bilayer of α-In2Se3 (fourfold side down) on α-In2Se3 (fourfold side up) in AcBbA AbBcA stacking, under a normal load of 8 GPa, stacking sequence read from the bottom, uppercase = anion / r2SCAN+rVV10 (remark: not checked against measurements; a layer's own planes slip at some shifts, so it may keep its form only by symmetry; the stacking is a saddle in r2SCAN+rVV10 once the layers' own planes may shear) / energy (enthalpy) relative to AcBbA BcCaB stacking: 617.93 meV per unit cell / van der Waals gap (distance between facing atomic planes): 3.213 Å
Al substituting for Ni at the Σ5 (310)[001] symmetric tilt grain boundary in CsCl-type NiAl, most stable site, one antisite atom per 0.78 nm² / r2SCAN / shortest Al-Ni bond length at the antisite atom: 2.25 Å / d_min(Al-Al) from the antisite atom: 2.60 Å / Bader charge of the Al antisite: 0.92 e / atomic volume of the Al antisite from Voronoi tessellation: 14.4 Å^3
Cl⁻ binding to [Ga(H₂O)₆]³⁺ in water to give [GaCl(H₂O)₅]²⁺ and H₂O / LC-ωPBE-D3(BJ)/SMD//B3LYP-D4 with no outer waters (remark: the same calculation in ωB97M-V/SMD missed its lab check; the method's mean absolute error on like measurements is 8.8 log units) / log K for binding at 25 °C: 12.3
amorphous indium-zinc oxide (1:5 In:Zn), Zn atom (bonded to 4 O; 3.63 Å from the defect) at an O vacancy holding one H (charge +1; as H on metal; the missing O was bonded to 1 In and 4 Zn; nearest metals Zn at 1.8 Å, Zn at 2.2 Å, In at 2.2 Å, Zn at 2.6 Å and Zn at 2.7 Å) / r2SCAN (remark: not checked against measurements; a learned potential made the glass; without the cell's charged background, about 0.2 eV higher per unit of positive charge; with the core hole its sign may differ) / initial-state ΔBE(Zn 1s) vs. the Zn mean in the defect-free film: -0.29 eV / change in the atom's initial-state Zn 1s binding energy on introducing the defect: 0.00 eV